First-principles data

We ran r²SCAN on a Si dangling bond (backed by three O) with added NH2 near the interface of SiO2 on Si0.5Ge0.5(001) strained to Si (3.2 Å into the amorphous SiO2 from interface 2) (remark: one site in one model; the site was built around H, so may be tight; a lower structure may be missing; its depth differs with its charge; not checked against measurements) and found that its binding energy (positive if bound) relative to a free NH2 radical (charge 0 before and after) is 4.94 eV, its binding energy (positive if bound) relative to a free NH2 radical (Fermi level at the VBM of Si0.5Ge0.5) is 4.94 eV, its binding energy (positive if bound) relative to a free NH2 radical (Fermi level at mid-gap of Si0.5Ge0.5) is 4.94 eV and its binding energy (positive if bound) relative to a free NH2 radical (Fermi level at the CBM of Si0.5Ge0.5) is 4.94 eV.
We ran r²SCAN on a Ga dangling bond with three N back-bonds and added NH2 near the SiO2 interface on the polar faces of Al0.25Ga0.75N (within Al0.25Ga0.75N at 0.6 Å from interface 1, formed by SiO2 and the metal-polar (0001) surface of Al0.25Ga0.75N) (remark: one site in one model; the site was built around H, so may be tight; a lower structure may be missing; the passivant also bonds to other atoms; its depth differs with its charge; not checked against measurements) and found that its binding energy (positive if bound) relative to a free NH2 radical (charge 0 before and after) is 3.84 eV, its binding energy (positive if bound) relative to a free NH2 radical (Fermi level at the VBM of Al0.25Ga0.75N) is 1.56 eV, its binding energy (positive if bound) relative to a free NH2 radical (Fermi level at mid-gap of Al0.25Ga0.75N) is 2.91 eV and its binding energy (positive if bound) relative to a free NH2 radical (Fermi level at the CBM of Al0.25Ga0.75N) is 3.84 eV.
We ran HSE06 on a Si dangling bond (backed by one Ge, one O and one Si) with added NH2 near the interface of HfO2/SiO2 on Si0.5Ge0.5(001) strained to Si (0.6 Å into the Si0.5Ge0.5 from interface 1, its upper (001) face against SiO2) (remark: one site in one model; the site was built around H, so may be tight; a lower structure may be missing; not checked against measurements) and found that its binding energy (positive if bound) relative to a free NH2 radical (charge 0 before and after) is 3.88 eV, its binding energy (positive if bound) relative to a free NH2 radical (Fermi level at the VBM of Si0.5Ge0.5) is 3.88 eV, its binding energy (positive if bound) relative to a free NH2 radical (Fermi level at mid-gap of Si0.5Ge0.5) is 3.88 eV and its binding energy (positive if bound) relative to a free NH2 radical (Fermi level at the CBM of Si0.5Ge0.5) is 3.88 eV.